DFT results

formula & functional & remark & result \\
\hline
Fm-3m Al(111) on I41/amd TbVO4(100) & r2SCAN+rVV10 with HSE06 band edges & this method failed a lab check: a barrier's change between two metals on one substrate; 4f levels left out & Φ$_{Bn}$ 0.361 eV; Φ$_{Bp}$ 4.09 eV \\
orthorhombic nickel monosilicide (001) on anti-bixbyite magnesium phosphide (110) & r2SCAN+rVV10 with HSE06 band edges & this method failed a lab check: a barrier's change between two metals on one substrate & Φ$_{Bn}$ 0.495 eV; Φ$_{Bp}$ 1.74 eV \\
tantalum nitride (11$\bar{2}$0) [P$\bar{6}$m2] on rhombohedral zinc metagermanate (0001) & r2SCAN+rVV10 with HSE06 band edges & this method failed a lab check: a barrier's change between two metals on one substrate & Φ$_{Bn}$ 0.0857 eV; Φ$_{Bp}$ 4.38 eV \\
P63/mmc Mg(10-10) on I-42m Cu2ZnGeS4(001) & r2SCAN+rVV10 with HSE06 band edges & this method failed a lab check: a barrier's change between two metals on one substrate & Φ$_{Bn}$ 0.791 eV; Φ$_{Bp}$ 0.871 eV \\
cubic holmium monotelluride (100) on orthorhombic ScAlN$_2$ (010) [wurtzite (10-10)] & r2SCAN+rVV10 with HSE06 band edges & this method failed a lab check: a barrier's change between two metals on one substrate; 4f levels left out & Φ$_{Bn}$ 1.14 eV; Φ$_{Bp}$ 3.06 eV \\
face-centered cubic silver (110) on proustite silver thioarsenite (11$\bar{2}$0) & r2SCAN+rVV10 with HSE06 band edges & this method failed a lab check: a barrier's change between two metals on one substrate & Φ$_{Bn}$ 1.26 eV; Φ$_{Bp}$ 0.515 eV \\
gallium–In$_2$AsP (001) interface & r2SCAN with HSE06 band edges & this method failed a lab check: a barrier's change between two contacts on one III–V crystal; this method failed a lab check: a barrier's change between two nitrides or other such compounds on Si or Ge & Φ$_{Bn}$ 0.0839 eV; Φ$_{Bp}$ 0.667 eV \\
Im-3m Mo(110) on P42/mnm ZnF2(100), fit 3 & r2SCAN+rVV10 with HSE06 band edges & this method failed a lab check: a barrier's change between two metals on one substrate & Φ$_{Bn}$ 1.53 eV; Φ$_{Bp}$ 4.62 eV \\
rhombohedral Ti$_5$Al$_2$C$_3$ (0001) on monoclinic hafnium trisulfide (001) & r2SCAN+rVV10 with HSE06 band edges & this method failed a lab check: a barrier's change between two metals on one substrate & Φ$_{Bn}$ -0.0805 eV; Φ$_{Bp}$ 2.02 eV \\
Fm-3m YH2(111) on C2/c Ta2O5(100) & r2SCAN+rVV10 with HSE06 band edges & this method failed a lab check: a barrier's change between two metals on one substrate & Φ$_{Bn}$ 0.365 eV; Φ$_{Bp}$ 4.32 eV \\
orthorhombic V$_3$B$_4$ (001) on tetragonal zinc tin arsenide (100) & r2SCAN+rVV10 with HSE06 band edges & this method failed a lab check: a barrier's change between two metals on one substrate & Φ$_{Bn}$ 0.239 eV; Φ$_{Bp}$ 0.404 eV \\
orthorhombic palladium monosilicide (101) on cubic calcium oxide (100) & r2SCAN+rVV10 with HSE06 band edges & this method failed a lab check: a barrier's change between two metals on one substrate & Φ$_{Bn}$ 2.62 eV; Φ$_{Bp}$ 2.69 eV \\
δ-Ni$_2$Si (001) on anti-Ruddlesden–Popper Ca$_4$Bi$_2$O (001), coincidence cell 2 & r2SCAN+rVV10 with HSE06 band edges & this method failed a lab check: a barrier's change between two metals on one substrate & Φ$_{Bn}$ 1.07 eV; Φ$_{Bp}$ -0.150 eV \\
thulium–InGaP$_2$ (110) interface & r2SCAN with HSE06 band edges & this method failed a lab check: a barrier's change between two contacts on one III–V crystal; this method failed a lab check: a barrier's change between two nitrides or other such compounds on Si or Ge; 4f levels left out & Φ$_{Bn}$ 0.718 eV; Φ$_{Bp}$ 1.02 eV \\
calcium oxide (001)/nickel monoaluminide (110) interface & r2SCAN+rVV10 with HSE06 band edges & - & Φ$_{Bn}$ 2.18 eV \\
Be on CdSe(10-10) & r2SCAN with HSE06 band edges & this method failed a lab check: a barrier's change between two contacts on one III–V crystal; this method failed a lab check: a barrier's change between two nitrides or other such compounds on Si or Ge & Φ$_{Bn}$ -0.216 eV; Φ$_{Bp}$ 1.63 eV \\